Computed values

[optB86b-vdW] C2Hf3N2V in R3m, no. 160: density of states within about 0.2 eV of the Fermi energy = 0.355 states/eV per atom
[PBEsol] MgPb3S5Sn in I4mm, no. 107, +2% biaxial strain parallel to (100): cell volume per atom = 24.7 A^3/atom
[PBE] SnGe3Si2N8 in Pm, +0.75% uniaxial strain along [100]: average transverse strain = -0.150 %
[r2SCAN] YGa2 in P6/mmm, +3% uniaxial strain along [0001]: average transverse strain = -0.320 %